{"formula": "adsorbed Ti atom on an isolated MoS₂ monolayer (2H polytype) with both in-plane lattice constants expanded by 2%", "xc": "dielectric-dependent range-separated hybrid r²SCAN", "most stable charge state for E_F at midgap [e]": 0.00, "maximum stable charge state [e]": 2, "minimum stable charge state [e]": 0.00}